Calculated properties

ordered Mg0.5Zn0.5Se in P-4m2, No. 115, arsenic-for-zinc substitution (As_Zn), atomically ordered alloy / G₀W₀@r2SCAN + r2SCAN+rVV10 relaxation energies (remark: a charge may not be stable; the host's gap may be too narrow; not converged with the cell's size; not checked against measurements) / (2+/+) CTL above the VBM: 0.53 eV
zircon (ZrSiO4), aluminum–aluminum defect pair (Al_Si–Al_Si), charge -1, spin 1/2, about Cs symmetry, nucleus: O with 1 Si at 1.63 Å and 2 Zr at 2.13 to 2.32 Å, 2.79 Å from the atom with the most spin, mean of 2 alike / r2SCAN on HSE06 geometries (remark: this charge is never the stable one) / atomic spin population (Voronoi partitioning): 0.036 electrons
silicon carbide in F-43m, No. 216, Al_i at the Si-terminated core of the 90° Shockley partial, Burgers vector 1/6⟨112⟩, line along ⟨110⟩, glide plane (111), core structure: glide set, with the double-period reconstruction, one defect per 12.3 Å of line / r²SCAN / shortest bond length of Al at the dislocation core in the +3 charge state: 1.99 angstrom / Löwdin Q(Al), core site, charge state +3: 0.88 e / distance of the lowest-energy site from the dislocation core centre, charge state +3: 1.0 angstrom / excess Voronoi volume of its most stable site in the clean dislocation core, for charge state +3: 5.1 %
reaction intermediate for Si–O bond cleavage by HF2⁻ in the SiO2 cluster model Si(OH)2F-OSi(OH)3 in aqueous solution, 1 further explicit water, etchant at 1 mol/L, associative path; at this point: adduct / ωB97M-V/SMD//B3LYP-D4 / Si-O Wiberg bond order (bond to the leaving group): 0.67 / IAO atomic charge at the Si centre: 1.96 e / IAO charge on the leaving O: -1.03 e